DFT results

1. monoclinic Fe2Pt2Ni5 intermetallic (space group C2/m, no. 12), (100) face, slab thickness = 12.0 Å: r²SCAN density of states within about 0.2 eV of the Fermi level 0.797 states/eV per atom, spin polarisation near the Fermi level -63.53 %, largest spin moment on one atom 3.116 μB
2. monoclinic Ti5AlSb2 (titanium aluminum antimonide) (space group C2/c, no. 15), neutral antisite Ti on the Al sublattice (Ti_Al), 32-atom simulation cell: HSE density of states within about 0.4 eV of the Fermi level 0.657 states/eV per atom
3. rhombohedral ordered In0.75Al0.25N (space group R-3m, no. 166): HSE computed smallest direct gap 1.959 eV
4. hexagonal Sc10In3Te3 (scandium indium telluride) (space group P-62m, no. 189), Al substitutional on In (Al_In), 1 out of 6: HSE density of states within about 0.4 eV of the Fermi level 0.583 states/eV per atom
5. hexagonal BaMo3Te3 (barium molybdenum telluride) (space group P6_3/m, no. 176): optB88-vdW volume 27 Å³/atom
6. tetragonal MnPd2Ga intermetallic (space group P4/mmm, no. 123): PBEsol+DMFT largest lasting moment of a d shell in the paramagnet 3.868 μB, largest instantaneous moment of a d shell 3.959 μB
7. Ba2SeH2 (space group P-3m1), neutral H interstitial, 30-atom cell, from the pure elements: HSE (remark: doubtful: it includes the strain energy of another functional's geometry) defect formation energy 2.3 eV
8. SrInGaO4 (space group Imma): r2SCANh volume 14 Å³/atom
9. hexagonal BaNi3 intermetallic (space group P6_3/mmc, no. 194): r²SCAN lattice constant a 4.084 Å, lattice constant c 10.63 Å, density 6.777 g/cm³, mean distance to the nearest neighbour 2.493 Å, shortest distance between two atoms 2.367 Å
10. Ta3NbMoS10 (space group Cm), Se substituting for S (site 7 of 10), 1 in 30: optB88-vdW (remark: doubtful: the average over energy may be far from the value at the Fermi level itself, and can even change the other way) density of states within about 0.4 eV of the Fermi level 0.541 states/eV per atom
11. trigonal YAgSe2 (yttrium silver selenide) (space group P-3m1, no. 164): r2SCAN+SOC computed band gap 1.4 eV
12. BaSr2ZnF8 (space group P2/m), neutral F vacancy (4-fold site), 36-atom cell: AM05 (remark: doubtful) net spin moment of the cell 0.000 μB, largest spin moment on one atom 0.000 μB
13. tetragonal WRu5Al4 intermetallic (space group P4/mmm, no. 123), (101) face, slab thickness = 11.7 Å: DFT-LDA density of states within about 0.2 eV of the Fermi level 0.704 states/eV per atom
14. tetragonal Co8Fe4Si3Ge (space group P4/mmm, no. 123): PET-OMat-S (machine-learned potential) (remark: doubtful: it relaxed to a cell whose proportions differ from the given one's by over 8%) volume 11 Å³/atom
15. tetragonal TiAlN (titanium aluminum nitride) (space group I-4m2, no. 119): HSE (remark: doubtful: it includes the strain energy of another functional's geometry) energy of formation -0.8 eV/atom
16. SrNi2Si2 (space group I4/mmm), (101) surface, 11.2 Å film: HISS density of states within about 0.2 eV of the Fermi level 0.406 states/eV per atom